Relaxed structures from a DFT study of CuBe (Pm-3m); in shear on (110) along [1-11]

They can include metastable forms, forms that only their symmetry keeps from distorting, and reference structures, such as a clean host or a free molecule. Many lattices were held, and may come from another functional.

The crystal (CuBe), relaxed in r2SCAN with its shear strain held at 1.4% and its other strains free:
{"group": "P-1", "cell": {"a": 2.652, "b": 2.67, "c": 2.693, "alpha": 89.88, "beta": 90.0, "gamma": 89.88}, "sites": [["Be", "1h", 0.5, 0.5, 0.5], ["Cu", "1a", 0, 0, 0]]}

The crystal (CuBe), relaxed in r2SCAN with its shear strain held at 3.5% and its other strains free:
{"group": "P-1", "cell": {"a": 2.626, "b": 2.663, "c": 2.728, "alpha": 89.73, "beta": 89.97, "gamma": 89.7}, "sites": [["Be", "1h", 0.5, 0.5, 0.5], ["Cu", "1a", 0, 0, 0]]}

The crystal (CuBe), relaxed in r2SCAN with its shear strain held at 7% and its other strains free:
{"group": "P-1", "cell": {"a": 2.586, "b": 2.648, "c": 2.79, "alpha": 89.53, "beta": 89.91, "gamma": 89.43}, "sites": [["Be", "1h", 0.5, 0.5, 0.5], ["Cu", "1a", 0, 0, 0]]}

The crystal (CuBe), relaxed in r2SCAN with its shear strain held at 10.5% and its other strains free:
{"group": "P-1", "cell": {"a": 2.556, "b": 2.618, "c": 2.861, "alpha": 89.38, "beta": 89.81, "gamma": 89.1}, "sites": [["Be", "1h", 0.5, 0.5, 0.5], ["Cu", "1a", 0, 0, 0]]}

The crystal (CuBe), relaxed in r2SCAN with its shear strain held at 14% and its other strains free:
{"group": "P-1", "cell": {"a": 2.531, "b": 2.578, "c": 2.941, "alpha": 89.37, "beta": 89.73, "gamma": 88.87}, "sites": [["Be", "1h", 0.5, 0.5, 0.5], ["Cu", "1a", 0, 0, 0]]}

The crystal (CuBe), relaxed in r2SCAN with its shear strain held at 17.5% and its other strains free:
{"group": "P-1", "cell": {"a": 2.503, "b": 2.551, "c": 3.015, "alpha": 89.31, "beta": 89.63, "gamma": 88.55}, "sites": [["Be", "1h", 0.5, 0.5, 0.5], ["Cu", "1a", 0, 0, 0]]}

The crystal (CuBe), relaxed in r2SCAN with its shear strain held at 12.25% and its other strains free:
{"group": "P-1", "cell": {"a": 2.544, "b": 2.597, "c": 2.902, "alpha": 89.38, "beta": 89.77, "gamma": 88.99}, "sites": [["Be", "1h", 0.5, 0.5, 0.5], ["Cu", "1a", 0, 0, 0]]}

The crystal (CuBe), relaxed in r2SCAN with its shear strain held at 21% and its other strains free:
{"group": "P-1", "cell": {"a": 2.477, "b": 2.526, "c": 3.086, "alpha": 89.26, "beta": 89.51, "gamma": 88.08}, "sites": [["Be", "1h", 0.5, 0.5, 0.5], ["Cu", "1a", 0, 0, 0]]}

The crystal (CuBe), relaxed in r2SCAN with its shear strain held at 19.25% and its other strains free:
{"group": "P-1", "cell": {"a": 2.49, "b": 2.54, "c": 3.049, "alpha": 89.25, "beta": 89.54, "gamma": 88.3}, "sites": [["Be", "1h", 0.5, 0.5, 0.5], ["Cu", "1a", 0, 0, 0]]}

The crystal (CuBe), relaxed in r2SCAN with its shear strain held at 24.5% and its other strains free:
{"group": "P-1", "cell": {"a": 2.456, "b": 2.499, "c": 3.158, "alpha": 89.24, "beta": 89.4, "gamma": 87.47}, "sites": [["Be", "1h", 0.5, 0.5, 0.5], ["Cu", "1a", 0, 0, 0]]}

The crystal (CuBe), relaxed in r2SCAN with its shear strain held at 20.12% and its other strains free:
{"group": "P-1", "cell": {"a": 2.483, "b": 2.533, "c": 3.067, "alpha": 89.25, "beta": 89.52, "gamma": 88.19}, "sites": [["Be", "1h", 0.5, 0.5, 0.5], ["Cu", "1a", 0, 0, 0]]}

The crystal (CuBe), relaxed in r2SCAN with its shear strain held at 28% and its other strains free:
{"group": "P-1", "cell": {"a": 2.439, "b": 2.476, "c": 3.222, "alpha": 89.17, "beta": 89.24, "gamma": 86.41}, "sites": [["Be", "1h", 0.5, 0.5, 0.5], ["Cu", "1a", 0, 0, 0]]}

The crystal (CuBe), relaxed in r2SCAN with its shear strain held at 26.25% and its other strains free:
{"group": "P-1", "cell": {"a": 2.446, "b": 2.488, "c": 3.191, "alpha": 89.17, "beta": 89.29, "gamma": 87.04}, "sites": [["Be", "1h", 0.5, 0.5, 0.5], ["Cu", "1a", 0, 0, 0]]}

The crystal (CuBe), relaxed in PBEsol with its shear strain held at 1.4% and its other strains free:
{"group": "P-1", "cell": {"a": 2.645, "b": 2.663, "c": 2.686, "alpha": 89.89, "beta": 90.0, "gamma": 89.88}, "sites": [["Be", "1h", 0.5, 0.5, 0.5], ["Cu", "1a", 0, 0, 0]]}

The crystal (CuBe), relaxed in PBEsol with its shear strain held at 3.5% and its other strains free:
{"group": "P-1", "cell": {"a": 2.62, "b": 2.656, "c": 2.721, "alpha": 89.74, "beta": 89.98, "gamma": 89.72}, "sites": [["Be", "1h", 0.5, 0.5, 0.5], ["Cu", "1a", 0, 0, 0]]}

The crystal (CuBe), relaxed in PBEsol with its shear strain held at 7% and its other strains free:
{"group": "P-1", "cell": {"a": 2.58, "b": 2.64, "c": 2.783, "alpha": 89.54, "beta": 89.91, "gamma": 89.44}, "sites": [["Be", "1h", 0.5, 0.5, 0.5], ["Cu", "1a", 0, 0, 0]]}

The crystal (CuBe), relaxed in PBEsol with its shear strain held at 10.5% and its other strains free:
{"group": "P-1", "cell": {"a": 2.55, "b": 2.61, "c": 2.855, "alpha": 89.39, "beta": 89.8, "gamma": 89.12}, "sites": [["Be", "1h", 0.5, 0.5, 0.5], ["Cu", "1a", 0, 0, 0]]}

The crystal (CuBe), relaxed in PBEsol with its shear strain held at 14% and its other strains free:
{"group": "P-1", "cell": {"a": 2.524, "b": 2.572, "c": 2.933, "alpha": 89.35, "beta": 89.73, "gamma": 88.87}, "sites": [["Be", "1h", 0.5, 0.5, 0.5], ["Cu", "1a", 0, 0, 0]]}

The crystal (CuBe), relaxed in PBEsol with its shear strain held at 17.5% and its other strains free:
{"group": "P-1", "cell": {"a": 2.496, "b": 2.545, "c": 3.006, "alpha": 89.29, "beta": 89.62, "gamma": 88.55}, "sites": [["Be", "1h", 0.5, 0.5, 0.5], ["Cu", "1a", 0, 0, 0]]}

The crystal (CuBe), relaxed in PBEsol with its shear strain held at 21% and its other strains free:
{"group": "P-1", "cell": {"a": 2.471, "b": 2.52, "c": 3.077, "alpha": 89.22, "beta": 89.48, "gamma": 88.08}, "sites": [["Be", "1h", 0.5, 0.5, 0.5], ["Cu", "1a", 0, 0, 0]]}

The crystal (CuBe), relaxed in PBEsol with its shear strain held at 24.5% and its other strains free:
{"group": "P-1", "cell": {"a": 2.45, "b": 2.493, "c": 3.148, "alpha": 89.19, "beta": 89.36, "gamma": 87.44}, "sites": [["Be", "1h", 0.5, 0.5, 0.5], ["Cu", "1a", 0, 0, 0]]}

The crystal (CuBe), relaxed in PBEsol with its shear strain held at 28% and its other strains free:
{"group": "P-1", "cell": {"a": 2.432, "b": 2.471, "c": 3.212, "alpha": 89.08, "beta": 89.15, "gamma": 86.43}, "sites": [["Be", "1h", 0.5, 0.5, 0.5], ["Cu", "1a", 0, 0, 0]]}

The crystal (CuBe), relaxed in PBEsol with its shear strain held at 26.25% and its other strains free:
{"group": "P-1", "cell": {"a": 2.44, "b": 2.483, "c": 3.181, "alpha": 89.11, "beta": 89.25, "gamma": 87.01}, "sites": [["Be", "1h", 0.5, 0.5, 0.5], ["Cu", "1a", 0, 0, 0]]}

The crystal (CuBe), relaxed in PBEsol with its shear strain held at 31.5% and its other strains free:
{"group": "P-1", "cell": {"a": 2.419, "b": 2.451, "c": 3.274, "alpha": 89.11, "beta": 89.09, "gamma": 85.0}, "sites": [["Be", "1h", 0.5, 0.5, 0.5], ["Cu", "1a", 0, 0, 0]]}

The crystal (CuBe), relaxed in PBEsol with its shear strain held at 26.99% and its other strains free:
{"group": "P-1", "cell": {"a": 2.436, "b": 2.478, "c": 3.194, "alpha": 89.09, "beta": 89.2, "gamma": 86.78}, "sites": [["Be", "1h", 0.5, 0.5, 0.5], ["Cu", "1a", 0, 0, 0]]}

The crystal (CuBe), relaxed in RPBE with its shear strain held at 1.4% and its other strains free:
{"group": "P-1", "cell": {"a": 2.701, "b": 2.717, "c": 2.742, "alpha": 89.89, "beta": 90.0, "gamma": 89.89}, "sites": [["Be", "1h", 0.5, 0.5, 0.5], ["Cu", "1a", 0, 0, 0]]}

The crystal (CuBe), relaxed in RPBE with its shear strain held at 3.5% and its other strains free:
{"group": "P-1", "cell": {"a": 2.674, "b": 2.71, "c": 2.777, "alpha": 89.74, "beta": 89.98, "gamma": 89.71}, "sites": [["Be", "1h", 0.5, 0.5, 0.5], ["Cu", "1a", 0, 0, 0]]}

The crystal (CuBe), relaxed in RPBE with its shear strain held at 7% and its other strains free:
{"group": "P-1", "cell": {"a": 2.633, "b": 2.694, "c": 2.84, "alpha": 89.53, "beta": 89.91, "gamma": 89.42}, "sites": [["Be", "1h", 0.5, 0.5, 0.5], ["Cu", "1a", 0, 0, 0]]}

The crystal (CuBe), relaxed in RPBE with its shear strain held at 10.5% and its other strains free:
{"group": "P-1", "cell": {"a": 2.601, "b": 2.666, "c": 2.912, "alpha": 89.37, "beta": 89.8, "gamma": 89.09}, "sites": [["Be", "1h", 0.5, 0.5, 0.5], ["Cu", "1a", 0, 0, 0]]}

The crystal (CuBe), relaxed in RPBE with its shear strain held at 14% and its other strains free:
{"group": "P-1", "cell": {"a": 2.576, "b": 2.627, "c": 2.992, "alpha": 89.34, "beta": 89.72, "gamma": 88.84}, "sites": [["Be", "1h", 0.5, 0.5, 0.5], ["Cu", "1a", 0, 0, 0]]}

The crystal (CuBe), relaxed in RPBE with its shear strain held at 17.5% and its other strains free:
{"group": "P-1", "cell": {"a": 2.548, "b": 2.599, "c": 3.066, "alpha": 89.26, "beta": 89.59, "gamma": 88.5}, "sites": [["Be", "1h", 0.5, 0.5, 0.5], ["Cu", "1a", 0, 0, 0]]}

The crystal (CuBe), relaxed in RPBE with its shear strain held at 21% and its other strains free:
{"group": "P-1", "cell": {"a": 2.522, "b": 2.574, "c": 3.139, "alpha": 89.2, "beta": 89.47, "gamma": 88.02}, "sites": [["Be", "1h", 0.5, 0.5, 0.5], ["Cu", "1a", 0, 0, 0]]}

The crystal (CuBe), relaxed in RPBE with its shear strain held at 19.25% and its other strains free:
{"group": "P-1", "cell": {"a": 2.534, "b": 2.587, "c": 3.102, "alpha": 89.21, "beta": 89.52, "gamma": 88.26}, "sites": [["Be", "1h", 0.5, 0.5, 0.5], ["Cu", "1a", 0, 0, 0]]}

The crystal (CuBe), relaxed in RPBE with its shear strain held at 24.5% and its other strains free:
{"group": "P-1", "cell": {"a": 2.5, "b": 2.548, "c": 3.21, "alpha": 89.15, "beta": 89.32, "gamma": 87.33}, "sites": [["Be", "1h", 0.5, 0.5, 0.5], ["Cu", "1a", 0, 0, 0]]}

The crystal (CuBe), relaxed in RPBE with its shear strain held at 20.12% and its other strains free:
{"group": "P-1", "cell": {"a": 2.528, "b": 2.581, "c": 3.12, "alpha": 89.2, "beta": 89.49, "gamma": 88.13}, "sites": [["Be", "1h", 0.5, 0.5, 0.5], ["Cu", "1a", 0, 0, 0]]}

The crystal (CuBe), relaxed in RPBE with its shear strain held at 28% and its other strains free:
{"group": "P-1", "cell": {"a": 2.483, "b": 2.525, "c": 3.274, "alpha": 89.05, "beta": 89.13, "gamma": 86.23}, "sites": [["Be", "1h", 0.5, 0.5, 0.5], ["Cu", "1a", 0, 0, 0]]}

The crystal (CuBe), relaxed in RPBE with its shear strain held at 26.25% and its other strains free:
{"group": "P-1", "cell": {"a": 2.491, "b": 2.537, "c": 3.242, "alpha": 89.07, "beta": 89.21, "gamma": 86.86}, "sites": [["Be", "1h", 0.5, 0.5, 0.5], ["Cu", "1a", 0, 0, 0]]}

The crystal (CuBe), relaxed in RPBE with its shear strain held at 31.5% and its other strains free:
{"group": "P-1", "cell": {"a": 2.47, "b": 2.504, "c": 3.337, "alpha": 89.08, "beta": 89.06, "gamma": 84.77}, "sites": [["Be", "1h", 0.5, 0.5, 0.5], ["Cu", "1a", 0, 0, 0]]}
